Simulation summary

free-standing monolayer h-BN with a four-atom hole (one N and its three neighbours) whose 6 rim atoms are O-substituted, plus one adsorbed Nb atom, at its adsorption site
functional: r²SCAN+rVV10
Bader charge of Nb: 0.18 e
Hirshfeld moment of Nb: 4.43 μB
net spin moment: 5 μB
shortest Nb-O distance: 2.29 Å